Calculated properties

Formula  Symmetry  Case  Method  Remark  Energy per 4-atom cell relative to the nonmagnetic state [eV]
PtSi  Pnma  free-standing 0.46 nm diameter [010] nanowire, 4 atoms per repeat, as Pt2Si2, in a competing spin state with moments of up to 0.16 μB that sum to 0.52 μB  PBEsol on rescaled r2SCAN geometries  the relaxation wasn't fully converged; functionals differ widely on its moments; its moments gain little, and may vanish with more k-points  0.00